DFT results

Crystal; Symmetry; System; Theory; Result
CoRuZrP2; I-4m2; -; MS1; DOS near EF (about ±0.2 eV) 0.366 states/eV per atom
SnGaSe3; P-31m; biaxial ε∥ = -0.75%, (0001) plane; rVV10; "DOS near EF (about ±0.2 eV) 0.102 states/eV per atom; E(ε) − E(0) 1.097 meV atom⁻¹; average in-plane stress (σxx + σyy)/2 (tensile > 0) -0.891 GPa"
In2CoSc3; P4/mmm; biaxial ε∥ = +2.4%, (110) plane; PBEsol+SOC; "DOS near EF (about ±0.2 eV) 0.578 states/eV per atom; largest local spin magnetic moment μ_spin 0.808 μB; maximum absolute local orbital moment 0.038 μB"
AlIrTa; Imma; -; HSEsol; DOS near EF (about ±0.2 eV) 0.608 states/eV per atom